Relaxed structures from a DFT study of rock-salt MgO with 2 Be for Mg in 16 formula units; one quasi-random cell, (001) film clamped to the lattice of NbN

They can include metastable forms, forms that only their symmetry keeps from distorting, and reference structures, such as a clean host or a free molecule. Many lattices were held, and may come from another functional. Learned potentials proposed many of the starting structures, and made any amorphous part.

A crystal, started in the rock salt structure (2 Be, 14 Mg and 16 O atoms), loosely relaxed in PBEsol while clamped as a (001) film:
32
Lattice="4.4339 4.3416 4.0508 4.344 4.4059 -4.0894 -4.439 4.4111 -4.0945" pbc="T T T"
Mg -0.2 6.7 -6.146
O 2.113 6.833 -6.115
O 2.141 8.791 -4.295
Mg 2.148 10.97 -4.244
O 2.051 4.46 -4.135
O -2.21 4.578 -4.074
O -0.266 6.53 -4.061
Mg 2.149 6.556 -4.081
O 4.198 6.603 -4.114
Be -1.832 6.08 -3.642
O 4.175 4.416 -2.068
Mg 4.378 6.551 -2.128
O 2.081 6.715 -2.088
O 4.344 8.821 -2.104
Mg 2.188 8.865 -2.126
O -0.19 4.326 -2.03
Mg 2.155 4.332 -2.043
Mg 0.007 6.705 -2.045
Be -1.786 3.959 -1.708
Mg 4.287 4.455 -0.084
O 4.385 6.604 -0.082
O -0.027 6.66 -0.056
Mg 4.394 8.7 -0.07
Mg 0.038 0.088 0.029
Mg 0.102 4.358 -0.004
O 2.144 4.627 -0.037
Mg 2.165 6.673 -0.034
O 2.238 2.279 1.875
Mg 2.195 4.373 1.947
O 6.571 6.552 1.87
O 4.407 4.417 1.975
Mg 4.531 6.507 2.02

A crystal, started in the rock salt structure (2 Be, 14 Mg and 16 O atoms), relaxed in PBEsol while clamped as a (001) film:
32
Lattice="4.3913 4.348 4.0487 4.3866 4.3995 -4.0873 -4.3964 4.4046 -4.0924" pbc="T T T"
O 2.017 6.83 -6.078
O 0.096 8.779 -6.096
Be 1.687 8.386 -5.795
O 2.079 8.789 -4.276
Mg 2.235 10.96 -4.226
O 2.236 4.469 -4.116
Mg 2.263 6.589 -4.072
O 4.279 6.629 -4.097
Mg 0.073 4.377 -4.047
O -2.163 4.56 -4.016
O -0.223 6.507 -4.025
Be -1.77 6.057 -3.588
O 2.231 10.955 -2.206
O 2.207 6.731 -2.063
Mg 4.434 6.663 -2.102
O 4.4 8.803 -2.092
Mg 2.197 8.861 -2.089
Mg 4.266 10.902 -2.068
Mg 0.181 2.297 -1.998
Mg 2.242 4.339 -2.012
O 0.215 4.413 -2.041
Mg 0.113 6.583 -2.022
Mg 0.12 4.38 -0.058
Mg 0.044 0.097 0.008
Mg 4.285 4.49 0.035
O 2.249 4.65 -0.001
O -0.007 6.633 -0.04
O 4.411 6.643 -0.04
Mg 2.206 6.697 0.008
O 2.222 2.281 1.904
Mg 2.226 4.372 1.973
O 4.432 4.444 2.024
